| Compound | Space group | Method | Remark | Result |
|---|---|---|---|---|
| Y₆Te₂S₃ | C2/m, no. 12 | DFT (r2SCAN) | - | elongation of the equilibrium crystal shape 1.01; degree of flatness of the equilibrium particle shape 1.01; area fraction of the dominant facet family in the Wulff shape 65 %; Wulff-shape surface energy Σγ_hkl A_hkl/ΣA_hkl 0.602 J/m^2; formation energy at a particle size of 5 nm -1.607 eV per atom; ECS sphericity 0.81 |
| Cu₂CdSiSe₄ | I4̄2m, no. 121 | r²SCAN+rVV10 | - | elongation of the equilibrium crystal shape 1; degree of flatness of the equilibrium particle shape 1.37; area fraction of the dominant facet family in the Wulff shape 36 %; Wulff-shape surface energy Σγ_hkl A_hkl/ΣA_hkl 0.58 J/m^2; formation energy at a particle size of 5 nm -0.358 eV per atom; ECS sphericity 0.94 |
| Y₆Ni₂Cu | Immm, no. 71 | r²SCAN+rVV10 | - | elongation of the equilibrium crystal shape 1.03; degree of flatness of the equilibrium particle shape 1.01; area fraction of the dominant facet family in the Wulff shape 21 %; Wulff-shape surface energy Σγ_hkl A_hkl/ΣA_hkl 1.255 J/m^2; formation energy at a particle size of 5 nm 0.039 eV per atom; ECS sphericity 0.96 |
| Mg₄Ir₇As₆ | Im3̄m, no. 229 | DFT (r2SCAN) | - | elongation of the equilibrium crystal shape 1; degree of flatness of the equilibrium particle shape 1; Wulff-shape surface energy Σγ_hkl A_hkl/ΣA_hkl 1.105 J/m^2; formation energy at a particle size of 5 nm -0.366 eV per atom; ECS sphericity 0.95 |
| K3SiTe3 | C2/m | r²SCAN+rVV10 | - | elongation of the equilibrium crystal shape 1.13; degree of flatness of the equilibrium particle shape 1.04; area fraction of the dominant facet family in the Wulff shape 35 %; Wulff-shape surface energy Σγ_hkl A_hkl/ΣA_hkl 0.33 J/m^2; formation energy at a particle size of 5 nm -0.876 eV per atom; ECS sphericity 0.923 |
| Y5Sb4S | I4/m | DFT (r2SCAN) | - | elongation of the equilibrium crystal shape 1; degree of flatness of the equilibrium particle shape 1.03; Wulff-shape surface energy Σγ_hkl A_hkl/ΣA_hkl 0.56 J/m^2; formation energy at a particle size of 5 nm -1.404 eV per atom; ECS sphericity 0.81 |
| Ba₂LaCu₂TaO₈ | P4/mmm, no. 123 | DFT (r2SCAN) | with most of the surface rearranged | elongation of the equilibrium crystal shape 1; degree of flatness of the equilibrium particle shape 1.16; Wulff-shape surface energy Σγ_hkl A_hkl/ΣA_hkl 1.015 J/m^2; formation energy at a particle size of 5 nm -2.541 eV per atom; ECS sphericity 0.92 |
| schreibersite (Fe₂NiP) | - | DFT (r2SCAN) | - | elongation of the equilibrium crystal shape 1.21; degree of flatness of the equilibrium particle shape 1; area fraction of the dominant facet family in the Wulff shape 53 %; Wulff-shape surface energy Σγ_hkl A_hkl/ΣA_hkl 1.58 J/m^2; formation energy at a particle size of 5 nm -0.170 eV per atom; ECS sphericity 0.91 |
| Na₅H₁₃C₄P₂O₁₆ | C2/c, no. 15 | DFT (r2SCAN) | with most of the surface rearranged | elongation of the equilibrium crystal shape 1.26; degree of flatness of the equilibrium particle shape 1.39; area fraction of the dominant facet family in the Wulff shape 54 %; Wulff-shape surface energy Σγ_hkl A_hkl/ΣA_hkl 0.27 J/m^2; formation energy at a particle size of 5 nm -1.406 eV per atom; ECS sphericity 0.83 |
| Ru₇IrO₁₆ | Immm, no. 71 | DFT (r2SCAN) | - | elongation of the equilibrium crystal shape 1.11; degree of flatness of the equilibrium particle shape 1.02; Wulff-shape surface energy Σγ_hkl A_hkl/ΣA_hkl 1.48 J/m^2; formation energy at a particle size of 5 nm -1.036 eV per atom; ECS sphericity 0.90 |
| BaNi₂In₉ | P6/mmm, no. 191 | r²SCAN+rVV10 | - | elongation of the equilibrium crystal shape 1; degree of flatness of the equilibrium particle shape 1.04; Wulff-shape surface energy Σγ_hkl A_hkl/ΣA_hkl 0.69 J/m^2; formation energy at a particle size of 5 nm -0.147 eV per atom; ECS sphericity 0.96; relative area of the {0001} form in the equilibrium morphology 8.3 % |
| ScHf2Sb | Cmcm | DFT (r2SCAN) | - | elongation of the equilibrium crystal shape 1; degree of flatness of the equilibrium particle shape 1.5; area fraction of the dominant facet family in the Wulff shape 40 %; Wulff-shape surface energy Σγ_hkl A_hkl/ΣA_hkl 1.31 J/m^2; formation energy at a particle size of 5 nm -0.350 eV per atom; ECS sphericity 0.89 |
| GdNiGa₄ | Cmcm, no. 63 | DFT (r2SCAN) | - | elongation of the equilibrium crystal shape 1.05; degree of flatness of the equilibrium particle shape 1.023; Wulff-shape surface energy Σγ_hkl A_hkl/ΣA_hkl 1.16 J/m^2; formation energy at a particle size of 5 nm -0.400 eV per atom; ECS sphericity 0.94 |
| Lu₄Hf₃O₁₂ | P1̄, no. 2 | DFT (r2SCAN) | - | elongation of the equilibrium crystal shape 1.08; degree of flatness of the equilibrium particle shape 1.09; area fraction of the dominant facet family in the Wulff shape 28 %; Wulff-shape surface energy Σγ_hkl A_hkl/ΣA_hkl 1.136 J/m^2; formation energy at a particle size of 5 nm -3.724 eV per atom; ECS sphericity 0.85 |
| La₆Ge₂SbTe₃ | C2/m, no. 12 | r²SCAN+rVV10 | - | elongation of the equilibrium crystal shape 1.01; degree of flatness of the equilibrium particle shape 1.024; area fraction of the dominant facet family in the Wulff shape 65 %; Wulff-shape surface energy Σγ_hkl A_hkl/ΣA_hkl 0.69 J/m^2; formation energy at a particle size of 5 nm -1.374 eV per atom; ECS sphericity 0.81 |
| U2Mo | I4/mmm | r²SCAN+rVV10 | - | elongation of the equilibrium crystal shape 1.02; degree of flatness of the equilibrium particle shape 1; Wulff-shape surface energy Σγ_hkl A_hkl/ΣA_hkl 2.19 J/m^2; formation energy at a particle size of 5 nm 0.417 eV per atom; ECS sphericity 0.97; relative area of the {001} form in the equilibrium morphology 6 % |
| Pr12Ni6Cd | Im-3 | r²SCAN+rVV10 | - | elongation of the equilibrium crystal shape 1; degree of flatness of the equilibrium particle shape 1; Wulff-shape surface energy Σγ_hkl A_hkl/ΣA_hkl 1.13 J/m^2; formation energy at a particle size of 5 nm 0.025 eV per atom; ECS sphericity 0.98; relative area of the {100} form in the equilibrium morphology 12.5 % |
| YFe2B2 | I4/mmm | DFT (r2SCAN) | - | elongation of the equilibrium crystal shape 1; degree of flatness of the equilibrium particle shape 1.18; area fraction of the dominant facet family in the Wulff shape 40 %; Wulff-shape surface energy Σγ_hkl A_hkl/ΣA_hkl 2.131 J/m^2; formation energy at a particle size of 5 nm -0.140 eV per atom; ECS sphericity 0.95 |
| Nb₂MnFe₃ | P6₃/mmc, no. 194 | DFT (r2SCAN) | - | elongation of the equilibrium crystal shape 1.02; degree of flatness of the equilibrium particle shape 1; area fraction of the dominant facet family in the Wulff shape 28 %; Wulff-shape surface energy Σγ_hkl A_hkl/ΣA_hkl 2.595 J/m^2; formation energy at a particle size of 5 nm 0.242 eV per atom; ECS sphericity 0.98 |
| MgCdSi₂As₄ | I4̄, no. 82 | r²SCAN+rVV10 | - | elongation of the equilibrium crystal shape 1; degree of flatness of the equilibrium particle shape 1.014; area fraction of the dominant facet family in the Wulff shape 51 %; Wulff-shape surface energy Σγ_hkl A_hkl/ΣA_hkl 0.85 J/m^2; formation energy at a particle size of 5 nm -0.141 eV per atom; ECS sphericity 0.93 |
| CaNiSi₂ | Cmcm, no. 63 | DFT (r2SCAN) | - | elongation of the equilibrium crystal shape 1.03; degree of flatness of the equilibrium particle shape 1.17; area fraction of the dominant facet family in the Wulff shape 31 %; Wulff-shape surface energy Σγ_hkl A_hkl/ΣA_hkl 1.23 J/m^2; formation energy at a particle size of 5 nm -0.452 eV per atom; ECS sphericity 0.96 |
| YCrB4 | Pbam | r²SCAN+rVV10 | - | elongation of the equilibrium crystal shape 1.028; degree of flatness of the equilibrium particle shape 1.02; area fraction of the dominant facet family in the Wulff shape 30 %; Wulff-shape surface energy Σγ_hkl A_hkl/ΣA_hkl 2.97 J/m^2; formation energy at a particle size of 5 nm -0.488 eV per atom; ECS sphericity 0.95 |
| MnNi₆As | P4/mmm, no. 123 | DFT (r2SCAN) | - | elongation of the equilibrium crystal shape 1.08; degree of flatness of the equilibrium particle shape 1; area fraction of the dominant facet family in the Wulff shape 51 %; Wulff-shape surface energy Σγ_hkl A_hkl/ΣA_hkl 1.854 J/m^2; formation energy at a particle size of 5 nm 0.001 eV per atom; ECS sphericity 0.94 |
| Hf₂Zr₈NiSb₅ | I422, no. 97 | DFT (r2SCAN) | - | elongation of the equilibrium crystal shape 1; degree of flatness of the equilibrium particle shape 1.03; area fraction of the dominant facet family in the Wulff shape 24 %; Wulff-shape surface energy Σγ_hkl A_hkl/ΣA_hkl 1.54 J/m^2; formation energy at a particle size of 5 nm -0.454 eV per atom; ECS sphericity 0.98 |
| InSbO₄ | Cmmm, no. 65 | DFT (r2SCAN) | - | elongation of the equilibrium crystal shape 1.25; degree of flatness of the equilibrium particle shape 2.03; area fraction of the dominant facet family in the Wulff shape 48 %; Wulff-shape surface energy Σγ_hkl A_hkl/ΣA_hkl 1.127 J/m^2; formation energy at a particle size of 5 nm -1.573 eV per atom; ECS sphericity 0.82 |
| SrMg4Pd2 | P42/mnm | r²SCAN+rVV10 | - | elongation of the equilibrium crystal shape 1.05; degree of flatness of the equilibrium particle shape 1; Wulff-shape surface energy Σγ_hkl A_hkl/ΣA_hkl 0.991 J/m^2; formation energy at a particle size of 5 nm -0.286 eV per atom; ECS sphericity 0.97 |
| ScHfSb | P4/nmm, no. 129 | DFT (r2SCAN) | - | elongation of the equilibrium crystal shape 1; degree of flatness of the equilibrium particle shape 1.5; area fraction of the dominant facet family in the Wulff shape 36 %; Wulff-shape surface energy Σγ_hkl A_hkl/ΣA_hkl 1.14 J/m^2; formation energy at a particle size of 5 nm -0.538 eV per atom; ECS sphericity 0.89 |
| Hf₂ZrSi₂ | P4/mbm, no. 127 | DFT (r2SCAN) | - | elongation of the equilibrium crystal shape 1; degree of flatness of the equilibrium particle shape 1.03; area fraction of the dominant facet family in the Wulff shape 45 %; Wulff-shape surface energy Σγ_hkl A_hkl/ΣA_hkl 2.102 J/m^2; formation energy at a particle size of 5 nm -0.555 eV per atom; ECS sphericity 0.96 |
| Y₂TiN₃ | Immm, no. 71 | DFT (r2SCAN) | - | elongation of the equilibrium crystal shape 1.01; degree of flatness of the equilibrium particle shape 1.016; Wulff-shape surface energy Σγ_hkl A_hkl/ΣA_hkl 1.04 J/m^2; formation energy at a particle size of 5 nm -1.676 eV per atom; ECS sphericity 0.82 |
| HfPd | Cmcm, no. 63 | DFT (r2SCAN) | - | elongation of the equilibrium crystal shape 1.01; degree of flatness of the equilibrium particle shape 1.12; area fraction of the dominant facet family in the Wulff shape 43 %; Wulff-shape surface energy Σγ_hkl A_hkl/ΣA_hkl 1.81 J/m^2; formation energy at a particle size of 5 nm -0.419 eV per atom; ECS sphericity 0.94 |
| ZrMoN₂ | Pnma, no. 62 | DFT (r2SCAN) | - | elongation of the equilibrium crystal shape 1.05; degree of flatness of the equilibrium particle shape 1.02; area fraction of the dominant facet family in the Wulff shape 30 %; Wulff-shape surface energy Σγ_hkl A_hkl/ΣA_hkl 2.065 J/m^2; formation energy at a particle size of 5 nm -1.104 eV per atom; ECS sphericity 0.95 |
| Ca₃InN₃ | P6₃/m, no. 176 | DFT (r2SCAN) | - | elongation of the equilibrium crystal shape 1; degree of flatness of the equilibrium particle shape 1.45; area fraction of the dominant facet family in the Wulff shape 41 %; Wulff-shape surface energy Σγ_hkl A_hkl/ΣA_hkl 0.88 J/m^2; formation energy at a particle size of 5 nm -0.607 eV per atom; ECS sphericity 0.88 |